Simulation summary

RbCuMnTe₂ [I-4m2] (uniaxial strain ε = +2.4% along [001]) was studied in PBEsol, where its magnetic moment per atom equals 1.0 μB per atom.
Within MACE-MPA-0 (machine-learned potential), Co₂Cu₄AgNi [Pmm2] is found to have a bulk modulus K of 138 GPa.
Within mBEEF, Ba₂CaScTi₂O₉ [P-3m1] is found to have a formation energy of -3.3 eV per atom.
Within PBEsol, HfZrTi₂O₈ [Cm] (biaxially strained by -1.6% in the (001) plane) is found to have a cell volume per atom of 13 Å^3/atom.
Ti₂Cr [I4/mmm] (biaxially strained by -1.5% in the (001) plane) was studied in MACE-MPA-0 (machine-learned potential), where its cell volume per atom equals 15 Å^3/atom.
Pd₉InSn₂ [P4/mmm] was studied in PBEsol (remark: doubtful: two programs disagree under PBEsol), where its refractive index n (λ = 193 nm) equals 1.496.
Within r2SCAN, GaCoF6 [R-3] is found to have a density of states within about 0.2 eV of the Fermi energy of 0.647 states/eV per atom, a spin polarisation of the electronic states near the Fermi level of -100 % and a largest on-site spin moment of 3.247 μB.
Within CHGNet 0.3.0 (machine-learned potential), ordered GaP₀.₆As₀.₄ [C2] (biaxially strained by -1% in the (010) plane) is found to have a cell volume per atom of 22 Å^3/atom.
ordered In₀.₇₅Ga₀.₂₅Se [P3m1] was studied in r2SCAN+D3(BJ), where its formation energy equals -0.6 eV per atom.
ordered ScSe₀.₂Te₀.₈ [R-3m] was studied in r2SCAN, where its density of states within about 0.2 eV of the Fermi energy equals 0.724 states/eV per atom, its arithmetic mean of the Voigt and Reuss shear moduli equals 34.05 GPa, its aggregate Young's modulus Y (VRH) equals 87.84 GPa, its elastic constant C11 equals 111.7 GPa, its elastic constant C12 equals 40.16 GPa and its elastic constant C13 equals 55.96 GPa.
Within PET-OMat-S (machine-learned potential), Cu₄LiAl [C2/m] (uniaxial strain ε = -1% along [001]) is found to have an E_strain of 0.353 meV atom⁻¹ and a uniaxial stress (tension positive) of -0.945 GPa.
Ti₅SnSi₂ [I4/mcm] was studied in PBEsol, where its formation energy equals -0.7 eV per atom.
W₂Fe₃Si [P6₃/mmc] (up-up-down spin configuration) was studied in r2SCAN, where its largest on-site spin moment equals 2.397 μB.
SiGe4 [R-3m] (at 1.5 GPa) was studied in HSE06, where its computed energy gap equals 1.0 eV. When Ge0.8Si0.2 (alloy, Fd-3m) at ambient pressure is measured, the band gap is 0.86 eV (single crystal).
GeH3BCl5NSi [P21/m] (at 3 GPa) was studied in GLLB-SC, where its electron band mass equals 2.61 m₀.
Within HSE06, C5H12S4 [I-4] (remark: doubtful) is found to have a reciprocal of the direction-averaged inverse hole effective mass of 3.281 m₀.
UBi₂O₆ [P-3m1] was studied in r2SCAN+D4, where its lowest optical phonon frequency at Γ (imaginary shown as negative) equals 64.07 cm-1, its orientationally averaged electronic relative permittivity ε_r,∞ equals 7.028, its mean long-wavelength refractive index equals 2.651 and its refractive index difference n_e − n_o equals -0.031.
Within BLYP, TaMnCo₂ [P4/mmm] (up-up-down spin configuration) (remark: doubtful: it includes the strain energy of another functional's geometry) is found to have a ΔE vs. the calculation with initially parallel spins of 53.84 meV per Mn atom.
Within SevenNet-0 (machine-learned potential), GaTaO4 [Cmmm] is found to have a cell volume per atom of 11 Å^3/atom.
Within HSE06, Mg₃Cd₂ZnS₆ [P-4m2] is found to have an electron band mass of 0.23 m₀.
Zr₃NiLiCuAl₃ [P-62c] (3 GPa) was studied in PBEsol+DMFT, where its largest local d moment surviving at long times in the paramagnet equals 0.000 μB, its largest instantaneous d-electron local moment equals 0.998 μB and its QP mass enhancement equals 1.010.
UGeSe [I4/mmm] was studied in LDA (VWN), where its magnetic moment per atom equals 0.6 μB per atom.
Mn₃Fe₂Ni [I4/mmm] was studied in SevenNet-l3i5 (machine-learned potential) (remark: without LO-TO splitting), where its maximum zone-center phonon frequency (no LO-TO splitting) equals 260 cm-1.
Within r2SCAN, KLuTe₂ [R-3m] is found to have a bulk modulus K of 32 GPa.
Within r2SCAN, In₇Sn₅ [Pmm2] is found to have a computed energy gap of 0.0 eV.
CeCuO₃ [R-3c] was studied in PBEsol, where its density of states within about 0.2 eV of the Fermi energy equals 0.575 states/eV per atom.
Within r2SCAN, Lu₄SnSiS₂ [I-4m2] is found to have a computed energy gap of 0.0 eV.
Within r2SCAN+rVV10, TiB (titanium monoboride) [I4₁/amd] is found to have a computed energy gap of 0.0 eV. Experiment gives TiB (Pnma) a band gap of 0 eV (a metal, no gap).
Within HSE03, NbMo₂Pt₂Al₄ [C222] (4 GPa) is found to have a density of states within about 0.2 eV of the Fermi energy of 0.583 states/eV per atom.
VMo₃B₄ [Cmc2₁] (Cmc21 ordered phase, 50% dissimilar pairs) was studied in PBEsol, where its polycrystalline longitudinal sound velocity equals 8.358 km s⁻¹, its polycrystalline transverse sound velocity equals 4.757 km s⁻¹ and its elastic Debye temperature θ_D equals 733.4 K.
Within AM05, MgCo₂AsP [I4mm] is found to have a density of states within about 0.2 eV of the Fermi energy of 0.628 states/eV per atom.
Ta₅W₄Ru [P4/mmm] was studied in HSE06, where its computed energy gap equals 0.0 eV.